Simulation summary

Within HSE06 hybrid DFT, C_O-H complex near the a-SiO2/a-InGaZnO4 interface (within non-crystalline InGaZnO4, 2.5 Å from interface no. 2) (remark: one site in one model; the glass itself may hold the carrier; the passivant doesn't stay bonded at the defect; includes a wider rearrangement of the stack; an unsure charge correction; its depth differs with its charge; this method missed its lab check) is found to have a thermodynamic transition level ε(+7/+5) relative to the valence band maximum of amorphous InGaZnO4 of 2.45 eV and a thermodynamic transition level ε(+5/-1) relative to the valence band maximum of amorphous InGaZnO4 of 2.51 eV.

a near-interface Ga vacancy with 3 added H in an amorphous Al2O3/amorphous InGaZnO4 stack (within non-crystalline InGaZnO4, 2.2 Å from interface no. 1) was studied in HISS (remark: one site in one model; a metastable level in HSE06; the passivant doesn't stay bonded at the defect; the defect moves or rebonds away from this site; includes a wider rearrangement of the stack; its depth differs with its charge; the same calculation in HSE06 missed its lab check), where its thermodynamic transition level ε(+1/0) relative to the valence band maximum of amorphous InGaZnO4 equals 1.18 eV.

Within HSE06 hybrid DFT, V_O with 2 added H near the a-HfO2/a-InGaZnO4 interface (within non-crystalline InGaZnO4, 2.0 Å from interface no. 2) (remark: one site in one model; a metastable level; the glass itself may hold the carrier; the passivant doesn't stay bonded at the defect; this method missed its lab check) is found to have a thermodynamic transition level ε(+3/+2) relative to the valence band maximum of amorphous InGaZnO4 of 2.24 eV.